{"compound": "ZrMoV4", "space_group": "F-43m", "method": "r²SCAN", "remark": "doubtful", "ρ(300 K) [uOhm cm]": 130.7}
{"compound": "LaPtP", "space_group": "P63/mmc", "system": "on the lattice of LaPtAs", "method": "r²SCAN", "remark": "doubtful", "ρ(300 K) [uOhm cm]": 66.3}
{"compound": "AuCd5", "space_group": "P-62m", "system": "on the lattice of AuAg5", "method": "r²SCAN", "ρ(300 K) [uOhm cm]": 4.1}
{"compound": "Ga2NAs", "space_group": "P3m1, No. 156", "system": "+0.5% biaxial strain parallel to (0001)", "method": "r²SCAN", "ρ(300 K) [uOhm cm]": 47.8}